First-principles data

crystal; space group; system; method; ΔE_C* (RPA) [eV]; ΔE_O* (RPA) [eV]; carbon adsorption energy minus oxygen adsorption energy within the random-phase approximation (RPA) [eV]
Pt7SnSi2(001) slab; I4/mmm, no. 139; sites: 1; RPA, on RPBE's structures; 1.35; 0.99; 0.37